DFT results

## amorphous InGaZnO₄ generated with a cooling rate of 3 K/ps, O atom (neighbours Ga at 1.79 Å (which has 3 O), In at 2.14 Å (5 O), In at 2.25 Å (6 O); 1.99 Å from the defect) at an O vacancy (charge +2; the missing O was bonded to 1 In and 2 Ga; nearest metals Ga at 2.2 Å, In at 2.5 Å, Ga at 2.7 Å, Ga at 3.2 Å and In at 3.7 Å), 1 eV broadening, energies calibrated against the measured ZnO peak
r2SCAN with half a core hole results
remark: not checked against measurements; a learned potential made the glass; includes a lasting rearrangement of the glass
maximum cross-section σ_max of the 1st of 3 O K-edge absorption peaks: 1.21 Mb
σ_peak (O K-edge, 2nd of 3 peaks): 1.12 Mb
O K-edge XANES peak cross-section (peak 3 of 3): 0.46 Mb